With ωB97M-V//ωB97X-D3(BJ), we obtain for the reactant complex of the gas-phase protolysis Ir(EtCp)(CO)2 + HCOOH → Ir(HCOO)(CO)2 + EtCpH (singlet; EtCpH: 1-ethylcyclopentadiene) (remark: not checked against measurements) a 298 K enthalpy referenced to the isolated reactants of -36.0 kJ/mol.

Calculations on the aqueous cleavage of the Si-O bond of Si(CH3)(OH)2-OSi(OH)3 (a cluster model of a low-k organosilicate) by HF with HCl (3 further explicit waters, etchant at 1 mol/L, its parts already together, associative path) with ωB97M-V/C-PCM//B3LYP-D4 (remark: this method missed its lab check; the change with temperature is unreliable) yield a log10 of the per-bond transition state theory rate in s⁻¹ at 80 °C with 1 M preformed etchant complex of 4.9.